First-principles data

Ta2NbZrSi4 in Pmmm, under an applied pressure of 9 GPa
functional: PBEsol
a: 3.564 Å
b lattice parameter: 4.549 Å
lattice parameter c: 7.475 Å
ρ_calc: 9.021 g/cm³
mean nearest-neighbor separation: 2.572 Å
shortest center-to-vertex distance in the Si coordination polyhedron: 2.553 Å

Au3NaSe2 in P-3m1
functional: PBEsol+D3(BJ)
incompressibility: 35 GPa

AuSn8Sb in C222
functional: PBE
formation energy from the elements: 0.02 eV per atom

NiPd in Pmmn, ISPIN = 1
functional: r²SCAN
remark: doubtful
electronic density of states near the Fermi level (within about 0.4 eV): 1.883 states/eV per atom

chalcopyrite ZnGeAs2 in I-42d, +1% uniaxial strain along [001]
functional: LDA
lowest ω_opt(Γ) (< 0 if imaginary): 68.81 cm-1

HfSi5N8 in I-4
functional: HSE06@PBE
theoretical band-gap energy: 4.77 eV

Be3ZnS2Te2 in R3m
functional: PBE
formation energy from the elements: -0.58 eV per atom

Co3Ni2Ru in P-3m1
functional: rev-vdW-DF2
magnetic moment: 0.95 μ_B/atom

Nb2O5 (niobium pentoxide) in P2/m, -3% uniaxial strain parallel to [010]
functional: r²SCAN
maximum distance from O to its first-shell neighbors: 2.205 Å
average strain perpendicular to the loading direction: 0.633 %

Ti (titanium) in Im-3m
functional: r²SCAN
electronic density of states near the Fermi level (within about 0.2 eV): 2.224 states/eV per atom
Fermi velocity averaged over the Fermi surface: 3.007 10⁵ m/s

In5GaAs6 in Cm, +1.2% biaxial strain in the (001) plane
functional: r²SCAN
a: 22.28 Å
b lattice parameter: 4.322 Å
lattice parameter c: 7.361 Å
ρ_calc: 5.404 g/cm³
mean nearest-neighbor separation: 2.592 Å
shortest center-to-vertex distance in the In coordination polyhedron: 2.624 Å

AlNb6P in Pm-3
functional: PBE
remark: doubtful: it includes the strain energy of another functional's geometry
formation energy from the elements: -0.32 eV per atom